First-principles data

Q: What does harmonic transition-state theory on r2SCAN+rVV10//rev-vdW-DF2 give for the reaction Ru(cod)(CO)3* → Ru(cyclo[CCH2CH2CHCHCH2CH2CH])(CO)3* + H* on Ru(0001) precovered with 1.3 cod per nm² (1.59 nm² cell, cod: 1,5-cyclooctadiene) (remark: the same calculation in rev-vdW-DF2 missed its lab check on clean surfaces' barriers; an adsorbed state may be short-lived; only an estimate, as no saddle converged; may be too fast, as any rise to the separated fragments isn't counted)?
A: The lg(k<sub>fwd</sub>/s⁻¹) at 200 °C is 8.1, the lg(k<sub>fwd</sub>/s⁻¹) at 300 °C is 8.9 and the lg(k<sub>fwd</sub>/s⁻¹) at 400 °C is 9.5.

Q: What does harmonic transition-state theory on rev-vdW-DF2 give for dissociation of adsorbed Rh(hfac)(CO)<sub>2</sub> into adsorbed Rh(hfac)(CO) and adsorbed CO on Rh(211) carrying 4.5 preadsorbed Si atoms per nm² (1.78 nm² cell, hfac: hexafluoroacetylacetonate) (remark: this method missed its lab check on clean surfaces' barriers; DFT didn't follow the whole path; may be too fast, as any rise to the separated fragments isn't counted)?
A: The lg(k<sub>fwd</sub>/s⁻¹) at 200 °C is 11.2, the lg(k<sub>fwd</sub>/s⁻¹) at 300 °C is 11.6, the lg(k<sub>fwd</sub>/s⁻¹) at 400 °C is 11.9 and the log10 of the reactive sticking coefficient at 300 °C is 0.0.